DFT results

LAK on r²SCAN geometries predicts that an In atom (bonded to 4 O at 2.03 to 2.13 Å) in amorphous InGaZnO4 of low density (5.24 g/cm³) (defect-free, quenched sample 2) (remark: such values missed their lab check, which had only other elements; a learned potential made the glass) has an indium-115 quadrupolar coupling C_Q of 217 MHz.